Calculated properties

| Crystal | System | Theory | Remark | Result |
|---|---|---|---|---|
| a-SiOCN (11 at.% H, Si40O40N18C10H14 supercell) | one triplet O2 molecule, at one cell's bottleneck, in a ring of 8 Si, 1 C, 2 N and 5 O atoms, centred 2.12 Å from the nearest atom of the undisturbed glass, closest contact O to H 2.27 Å | r2SCAN on r2SCAN+rVV10 geometries | not checked against measurements; the glass is a bond-switching model; the search can miss sites where the gas takes an electron or reacts | barrier to permeation (highest point of the easiest path through the glass, relative to the free gas) 0.33 eV; barrier to diffusion (highest point of the easiest path through the glass, relative to the lowest site) 0.42 eV |
| amorphous SiO2 of ordinary density, built by bond switching | one H2O molecule, at one cell's bottleneck, in a ring of 7 Si and 7 O atoms, centred 2.37 Å from the nearest atom of the undisturbed glass, closest contact H to O 1.72 Å | r2SCAN+rVV10 | not checked against measurements; the glass is a bond-switching model | barrier to permeation (highest point of the easiest path through the glass, relative to the free gas) 0.08 eV; barrier to diffusion (highest point of the easiest path through the glass, relative to the lowest site) 0.70 eV; zero-point correction to the barrier to permeation 0.11 eV |
| amorphous fluorinated silicon oxide (SiOF) with 7 at.% fluorine (simulation cell Si36F8O68) | one Ne atom, at the diffusion-path bottleneck for a single cell, surrounding ring of 8 Si and 8 O, nearest atom of the undisturbed glass 1.78 Å from the centre, closest gas–glass pair Ne–F at 2.37 Å | PBE0-D3(BJ) on r2SCAN+rVV10 geometries | not checked against measurements; the glass is a bond-switching model; the top is approximate, as no saddle converged | barrier to permeation (highest point of the easiest path through the glass, relative to the free gas) 0.48 eV; barrier to diffusion (highest point of the easiest path through the glass, relative to the lowest site) 0.57 eV |
| porous organosilicate glass (SiCOH) with two methyl groups to three Si (modelled as Si27C18O45H54) | one Ne atom, at one cell's bottleneck, centred 2.89 Å from the nearest atom of the undisturbed glass, closest contact Ne to O 2.94 Å | r2SCAN on r2SCAN+rVV10 geometries | not checked against measurements; the glass is a bond-switching model; a lower path may be missing | barrier to permeation (highest point of the easiest path through the glass, relative to the free gas) -0.03 eV; barrier to diffusion (highest point of the easiest path through the glass, relative to the lowest site) 0.02 eV |
| organosilicate glass (SiCOH) with CH3/Si = 1/3 (Si30C10O55H30 model) | one CO2 molecule, at the bottleneck of one simulation cell, centered 1.24 Å from the nearest atom of the unperturbed glass, shortest guest–host contact C···H 2.37 Å | r2SCAN+rVV10 | not checked against measurements; the glass is a bond-switching model; one of the path's saddles is unconfirmed, so the barrier may be too low | barrier to permeation (highest point of the easiest path through the glass, relative to the free gas) 0.14 eV; barrier to diffusion (highest point of the easiest path through the glass, relative to the lowest site) 0.55 eV; zero-point correction to the barrier to permeation 0.03 eV |
| glassy Si3N4 | one He atom, diffusion bottleneck of a single cell, in an Si4N4 ring, centered 1.85 Å from the closest atom of the guest-free glass, closest contact d(He–N) = 2.02 Å | rev-vdW-DF2 on r2SCAN+rVV10 geometries | not checked against measurements; a learned potential made the glass | barrier to permeation (highest point of the easiest path through the glass, relative to the free gas) 2.45 eV; barrier to diffusion (highest point of the easiest path through the glass, relative to the lowest site) 2.24 eV |
| hydrogenated amorphous silicon nitride (SiN:H) with 20% H (modelled as Si44N62H26) | one N2 molecule, at one cell's bottleneck, in a ring of 8 Si and 8 N atoms, centred 1.37 Å from the nearest atom of the undisturbed glass, closest contact N to H 2.02 Å | r2SCAN+rVV10 | not checked against measurements; the glass is a bond-switching model; for the intact gas, which may also react with the glass | barrier to permeation (highest point of the easiest path through the glass, relative to the free gas) 2.10 eV; barrier to diffusion (highest point of the easiest path through the glass, relative to the lowest site) 2.00 eV; zero-point correction to the barrier to permeation 0.07 eV |
| glassy Si2N2O | one triplet O2 molecule | r2SCAN on r2SCAN+rVV10 geometries | not checked against measurements; a learned potential made the glass; the search can miss sites where the gas takes an electron or reacts; for the intact gas, which may also react with the glass; in some cells the gas is partly an ion, which semilocal DFT favours, or the gas reacts beyond the saddle, or another electronic state may be lower, or some of the gas's spin passes to the glass | barrier to permeation (highest point of the easiest path through the glass, relative to the free gas, median over 5 cells) 3.72 eV; barrier to diffusion (highest point of the easiest path through the glass, relative to the lowest site, median over 5 cells) 3.09 eV |
| hydrogenated a-C containing 36 atom % H (C96H54 supercell) | one Ne atom, at the bottleneck of one simulation cell, centered 1.65 Å from the nearest atom of the unperturbed glass, shortest guest–host contact Ne···H 1.85 Å | r2SCAN on r2SCAN+rVV10 geometries | not checked against measurements; the glass is a bond-switching model | barrier to permeation (highest point of the easiest path through the glass, relative to the free gas) 0.90 eV; barrier to diffusion (highest point of the easiest path through the glass, relative to the lowest site) 0.93 eV |
| hydrogenated amorphous SiCN with 39 atomic percent hydrogen (simulated as Si36N22C28H54) | one CO2 molecule, at the bottleneck of one simulation cell, centered 1.9 Å from the nearest atom of the unperturbed glass, shortest guest–host contact C···H 2.02 Å | PBE0-D3(BJ) on r2SCAN+rVV10 geometries | not checked against measurements; the glass is a bond-switching model; for the intact gas, which may also react with the glass | barrier to permeation (highest point of the easiest path through the glass, relative to the free gas) 0.18 eV; barrier to diffusion (highest point of the easiest path through the glass, relative to the lowest site) 0.49 eV |
| glassy HfSiO4 | one H2 molecule, at one supercell's bottleneck, ringed by 3 Hf, 4 Si and 7 O atoms and centred 1.95 Å from the nearest atom of the empty host, with a closest H–O contact of 2.09 Å | r2SCAN on r2SCAN+rVV10 geometries | not checked against measurements; a learned potential made the glass | barrier to permeation (highest point of the easiest path through the glass, relative to the free gas) 0.84 eV; barrier to diffusion (highest point of the easiest path through the glass, relative to the lowest site) 1.01 eV |
| glassy Si4O5N2 | one H2O molecule, at one supercell's bottleneck, ringed by 8 Si, 3 N and 5 O atoms and centred 2.07 Å from the nearest atom of the empty host, with a closest H–O contact of 1.73 Å | PBE0-D3(BJ) on r2SCAN+rVV10 geometries | not checked against measurements; a learned potential made the glass; for the intact gas, which may also react with the glass; a lower path may be missing | barrier to permeation (highest point of the easiest path through the glass, relative to the free gas) 1.01 eV; barrier to diffusion (highest point of the easiest path through the glass, relative to the lowest site) 1.60 eV |
| organosilicate glass (SiCOH) with CH2 as a quarter of its bridges (modelled as Si32C16O48H32) | one CO molecule | r2SCAN on r2SCAN+rVV10 geometries | not checked against measurements; the glass is a bond-switching model; in some cells the top is approximate, as no saddle converged | barrier to permeation (highest point of the easiest path through the glass, relative to the free gas, median over 5 cells) 0.73 eV; barrier to diffusion (highest point of the easiest path through the glass, relative to the lowest site, median over 5 cells) 0.81 eV |
| hydrogenated amorphous silicon carbide (SiC:H) with 42% H (modelled as Si40C44H60) | one HF molecule, at one cell's bottleneck, centred 1.34 Å from the nearest atom of the undisturbed glass, closest contact H to H 1.24 Å | r2SCAN+rVV10 | not checked against measurements; the glass is a bond-switching model | barrier to permeation (highest point of the easiest path through the glass, relative to the free gas) 0.09 eV; barrier to diffusion (highest point of the easiest path through the glass, relative to the lowest site) 0.54 eV; zero-point correction to the barrier to permeation 0.05 eV |
| H-free amorphous silicon oxycarbide with 9 at.% C (Si42C10O64 model) | one Ne atom, diffusion bottleneck of a single cell, in an Si7O7 ring, centered 2.28 Å from the closest atom of the guest-free glass, closest contact d(Ne–O) = 2.43 Å | r2SCAN on r2SCAN+rVV10 geometries | not checked against measurements; the glass is a bond-switching model | barrier to permeation (highest point of the easiest path through the glass, relative to the free gas) 0.30 eV; barrier to diffusion (highest point of the easiest path through the glass, relative to the lowest site) 0.35 eV |
| amorphous SiO2 with one OH group to six Si (modelled as Si36O75H6) | one N2 molecule, at one cell's bottleneck, in a ring of 10 Si and 10 O atoms, centred 2.31 Å from the nearest atom of the undisturbed glass, closest contact N to O 2.62 Å | rev-vdW-DF2 on r2SCAN+rVV10 geometries | not checked against measurements; the glass is a bond-switching model; the top is approximate, as no saddle converged | barrier to permeation (highest point of the easiest path through the glass, relative to the free gas) 0.50 eV; barrier to diffusion (highest point of the easiest path through the glass, relative to the lowest site) 0.77 eV |